Crystal; Theory; Remark; Dissociation constant (pKa, 25 °C)
aqueous-phase deprotonation step [Cu(OH)2(H2O)3] → [Cu(OH)3(H2O)]⁻ + H2O + H⁺; r²SCAN-D4/SMD//B3LYP-D4 with no outer waters and a literature proton hydration energy; "the same calculation in ωB97M-V/SMD missed its lab check; the method's mean absolute error on like measurements is 4.0 log units"; 10.1